[r²SCAN, from the optical spectrum] SrCd7P (strontium cadmium phosphide) (I4mm): ωp,intra = 4.97 eV
[BEEF-vdW] Cs2TiMo3O12 (cesium titanium molybdenum oxide) (R3): magnetic moment = 0.00 Bohr magnetons per atom
[HSE06] AsPS3 (P1): theoretical Eg^dir = 2.42 eV
[HSE06] TlCuO (thallium copper oxide) (I-4m2): theoretical Eg^dir = 1.69 eV
[r²SCAN] BaBeO4Si (Cm): magnetic moment = 0.00 Bohr magnetons per atom
[HSE06, on the structure from r²SCAN, of the electrons alone, at long wavelengths] CaCl2O4 (C2/m): optical birefringence from the HSE06 hybrid functional = 0.304, n_HSE06 = 1.693
[r²SCAN] delafossite CuInO2 (R-3m): volumetric mass density = 6.38 g/cm^3
[PBEsol, at 300 K with vibrations] SrTl3 (Pm-3m): finite-temperature volume V at 300 K (DFT-PBEsol, vibrations included) = 29.89 Å³/atom